Calculated properties

Crystal; Space group; Method; Result
CeFeBr6; P-31m; r2SCAN+U+rVV10; magnetization M 0.0 μB per atom
LaCrZr2N4; Cmcm; DFT (r2SCAN); "La 5d PDOS per atom integrated over occupied states 1.6; mean energy of the filled lanthanum 5d states measured from the Fermi level -3.92 eV; La 4f PDOS per atom integrated over occupied states 0.3; mean energy of the filled lanthanum 4f states measured from the Fermi level -2.58 eV; Cr 3d PDOS per atom integrated over occupied states 4.5; mean energy of the filled chromium 3d states measured from the Fermi level -3.31 eV"
V4O5F7; P1; r2SCAN+U; calculated minimum direct energy gap 1.34 eV
Hf2GaSi; P21/m; DFT (r2SCAN); "average partial charge on hafnium by Bader partitioning 1.37 e; average partial charge on gallium by Bader partitioning -1.17 e; average partial charge on silicon by Bader partitioning -1.57 e"